First-principles data

According to GGA-PBEsol, CuGaSnSe4 [I-4] (ε_biax = +2% in the (001) plane, all other strains zero) has a theoretical Eg (direct) of 0.370 eV.
At the GGA-PBEsol level, ordered Al0.5Ga1.5Si2O7 [P1] shows an electron effective mass m* of 0.41 m_0.
According to GGA-PBEsol, UIr2Ge2 [I4/mmm] (remark: not the ground state) has a V/N of 17.1 A^3/atom.
At the GGA-PBEsol level, Ta2Mn4FeIr [Pm] (remark: not the ground state) shows a density of states within about 0.2 eV of the Fermi energy of 1.156 states/eV per atom, a spin polarization P close to the Fermi level of -0.37 % and a largest local magnetic moment (spin contribution) of 1.369 μ_B.
According to TASK, eriochalcite (H4CuO2Cl2) (under 5 GPa) has a largest local magnetic moment (spin contribution) of 0.667 μ_B.
At the GGA-PBEsol level, ordered Cd0.2Zn0.8S0.6Te0.4 [Imm2] shows an enthalpy of formation of -0.56 eV per atom.
At the HSE level, MnRh5Cu2 [I4/mmm] (-0.8% biaxial strain in the (100) plane) shows a net magnetization of 0.40 Bohr magnetons per atom.
At the PET-OMat-S (machine-learned potential) level, TaAu5 [P4/mmm] (remark: without LO-TO splitting) shows a maximum zone-center phonon frequency (no LO-TO splitting) of 158 1/cm.
According to PET-OMat-S (machine-learned potential), LiNiC2O6 [R-3] has a V/N of 9.6 A^3/atom.
At the mBEEF level, W2N [P42/mnm] shows an enthalpy of formation of 0.16 eV per atom. Measurements on W2N (face-centred cubic, Fm-3m) find a formation enthalpy of -17.2 kcal/mol.
According to PET-MAD-S 1.6 (machine-learned potential), Li2TiF6 [P42/mnm] (+0.8% equibiaxial strain in (100)) has an E(ε) − E(0) of 0.434 meV atom⁻¹ and an avg. in-plane stress (+ = tension) of 0.822 GPa.
According to HSE, RbLiCuAs [P21/m] (+1% equibiaxial strain in (001)) has a theoretical Eg (direct) of 1.690 eV, an E(ε) − E(0) of 0.732 meV atom⁻¹ and an avg. in-plane stress (+ = tension) of 0.451 GPa.